DFT results

r2SCAN+rVV10 run on UReB₄ (081) surface (space group Pbam) finished: electron work function = 3.9 eV
DFT-r2SCAN run on A15 V₃Sb (310) surface finished: electron work function = 4.0 eV
DFT-r2SCAN run on Zr5Se (space group C2/m), (10-1) surface finished: electron work function = 3.5 eV
DFT-r2SCAN run on Y₂CdGe₂ (201) surface (space group P4/mbm) finished: electron work function = 3.8 eV